Simulation summary

According to harmonic transition-state theory on rev-vdW-DF2, the elementary step AlClI3* + * → AlClI2* + I* on Al3Ti(110) with Al termination (remark: this method missed its lab check on barriers; a bond is so stretched that an adsorbate may be little more than its pieces; further bonds break past the saddle) has a log₁₀ of the forward rate constant kf (s⁻¹) at 200 °C of 12.1, a log₁₀ of the forward rate constant kf (s⁻¹) at 300 °C of 12.1 and a log₁₀ of the forward rate constant kf (s⁻¹) at 400 °C of 12.1. According to ωB97M-V//ωB97X-D3(BJ), the unimolecular decomposition of the free TeOCl cation to Cl + TeO⁺ (remark: not checked against measurements) has a dissociation energy (T = 0 K) of 2.67 eV. At the rev-vdW-DF2 level, an adlayer of MoCp on Mo(110) (1.12 nm² cell) (remark: not checked against measurements; lies above a mixture of thinner and denser layers in rev-vdW-DF2) shows an average formation energy per adsorbate with respect to solid Mo, CH4 gas and H2 gas, 1.8 adsorbates/nm² of 4.46 eV. At the r2SCAN+rVV10 level, one H2O molecule in amorphous SiOCN with 11% H (modelled as Si40O40N18C10H14) (at one cell's lowest site, centred 1.97 Å from the nearest atom of the undisturbed glass, closest contact H to O 1.88 Å, at rest) (remark: the glass is a bond-switching model; for the intact gas, which may also react with the glass) shows an overall charge on the molecule by Bader partitioning of -0.02 e, a r_max (longest bond in the molecule) of 0.976 angstrom, a max. glass-atom displacement of 0.26 angstrom and a glass strain energy of 0.09 eV. According to scalar-relativistic r2SCAN, the W–Re pair (neutral atoms, isolated) (lowest electronic state found, classical scattering by the repulsive part of the potential, Re striking W at rest, by laboratory energy) (remark: not checked against measurements) has a Sn at 201 eV of 500 eV Å², a Sn at 604 eV of 1040 eV Å², a Sn at 2013 eV of 2140 eV Å² and a Sn at 6039 eV of 3830 eV Å². According to RPBE//r2SCAN+rVV10, the reaction N-H* + Sn(NMe2)4 → N-Sn(NMe2)3* + HNMe2 (first ligand exchange) on β-Si3N4(0001) terminated with 6.0 NH2 and 6.0 NH groups per nm² (1.50 nm² cell) (remark: r2SCAN+rVV10 missed its lab check on barriers; a higher saddle may lie on the way) has an activation energy with respect to the adsorbed reactant of 1.66 eV, an apparent barrier referenced to separated reactants of 2.13 eV and a reverse barrier height with respect to the products in their adsorbed state of 0.25 eV. At the PBE0-D3(BJ)//ωB97X-D3(BJ) level, the gas-phase dissociative ionization e⁻ + SnCl3(OtBu) → SnCl3⁺ + OtBu + 2 e⁻ (remark: not checked against measurements) shows a 0 K thermochemical threshold energy of 11.69 eV. According to r2SCAN + T-matrix and Boltzmann transport, Ge_Mg in MgO (neutral, 1e20 defects/cm³) (remark: this method missed its lab check) has a mode-averaged phonon scattering rate at 2 THz due solely to defect-induced mass disorder of 0.45 ns⁻¹, a mode-averaged phonon scattering rate at 3 THz due solely to defect-induced mass disorder of 3.5 ns⁻¹, a mode-averaged phonon scattering rate at 4 THz due solely to defect-induced mass disorder of 24 ns⁻¹, a mode-averaged phonon scattering rate at 6 THz due solely to defect-induced mass disorder of 170 ns⁻¹, a mode-averaged phonon scattering rate at 8 THz due solely to defect-induced mass disorder of 35 ns⁻¹ and a mode-averaged phonon scattering rate at 12 THz due solely to defect-induced mass disorder of 19 ns⁻¹. At the r2SCAN+rVV10//PBE0-D3(BJ) level, the gas-phase reaction CH2CHCHCHCCH → CHCCHCHCCH + H2 (remark: not checked against measurements) shows a heat of reaction, ΔH, at 298 K of 193.3 kJ/mol. At the DFT-HSE06 level, interstitial H near the interface of pseudomorphic Al0.25Ga0.75N on GaN(0001) (2.5 Å into the GaN from interface 2, the N face, (000-1), of GaN against Al0.25Ga0.75N, bonded to 1 N at charge +1, bonded to 3 Ga at charge -1) (remark: one site in one model) shows a total spin magnetization in charge state +1 of 0.00 μ_B, a H–N bond length, the shortest bond of the H atom, in charge state +1 of 1.005 angstrom and a net atomic charge on the H atom from IAO population analysis, charge state +1 of 0.24 e. At the optB88-vdW//rev-vdW-DF2 level, an adlayer of EtCp on Si-terminated CoSi2(111) (1.49 nm² cell) (remark: not checked against measurements; lies above a mixture of thinner and denser layers in rev-vdW-DF2) shows a mean energy of formation per adsorbate from CH4(g) and H2(g) at 3.4 per nm² of 6.62 eV. According to rev-vdW-DF2//r2SCAN+rVV10, the removal of one surface atom as ZnCl2(g) on hydroxylated wurtzite ZnO(0001) with 5.6 bridging OH per nm², in which 1.8 OH per nm² have been swapped for Cl (1.08 nm² cell) (remark: not checked against measurements; a rebuilt layer, which a real surface needn't reach; an upper bound; the polar slab has an unscreened field) has a minimum removal energy over the sites sampled, any ligands coming from the surface of 4.25 eV.